DFT results

Formula	Space group	Theory	Result
TaNi₂Si₃ (tantalum nickel silicide)	P4̄m2, No. 115	SevenNet-l3i5 (machine-learned potential)	C44 39.36 GPa; Poisson's ratio (Hill) 0.392; longitudinal wave speed cL in a polycrystal 5.670 km s⁻¹; polycrystalline shear wave velocity 2.387 km s⁻¹; Debye temperature from elastic wave velocities 332.7 K
GaAl2P2As	I-4m2	PET-MAD-S 1.6 (machine-learned potential)	C44 58.72 GPa; Poisson's ratio (Hill) 0.247; calculated Vickers hardness (empirical relation) 6.828 GPa; longitudinal wave speed cL in a polycrystal 6.291 km s⁻¹; polycrystalline shear wave velocity 3.646 km s⁻¹; Debye temperature from elastic wave velocities 435.3 K
MgHfSb (magnesium hafnium antimonide)	P4/nmm, No. 129	PET-OMAD-S (machine-learned potential)	C44 28.67 GPa; Poisson's ratio (Hill) 0.298; longitudinal wave speed cL in a polycrystal 3.793 km s⁻¹; polycrystalline shear wave velocity 2.034 km s⁻¹; Debye temperature from elastic wave velocities 240.1 K
Ge5SSe2Te2	R-3m	PET-OMat-S (machine-learned potential)	C44 43.86 GPa; Poisson's ratio (Hill) 0.266; longitudinal wave speed cL in a polycrystal 3.958 km s⁻¹; polycrystalline shear wave velocity 2.236 km s⁻¹; Debye temperature from elastic wave velocities 257.2 K
YIrAl	P-62m	PET-OMAD-S (machine-learned potential)	C44 52.54 GPa; Poisson's ratio (Hill) 0.375; longitudinal wave speed cL in a polycrystal 4.278 km s⁻¹; polycrystalline shear wave velocity 1.911 km s⁻¹; Debye temperature from elastic wave velocities 242.2 K
Zr₂SnN (zirconium tin nitride)	P6₃/mmc, No. 194	MACE-MPA-0 (machine-learned potential)	C44 88.59 GPa; Poisson's ratio (Hill) 0.297; longitudinal wave speed cL in a polycrystal 5.978 km s⁻¹; polycrystalline shear wave velocity 3.213 km s⁻¹; Debye temperature from elastic wave velocities 412.2 K
intermetallic BaSr₂Ga	P4mm, No. 99	PET-OMAD-S (machine-learned potential)	C44 11.94 GPa; Poisson's ratio (Hill) 0.214; longitudinal wave speed cL in a polycrystal 2.810 km s⁻¹; polycrystalline shear wave velocity 1.696 km s⁻¹; Debye temperature from elastic wave velocities 161.6 K
Ti₄RuAlN₂ (titanium ruthenium aluminum nitride)	P6̄m2, No. 187	PET-MAD-S 1.6 (machine-learned potential)	C44 71.83 GPa; Poisson's ratio (Hill) 0.260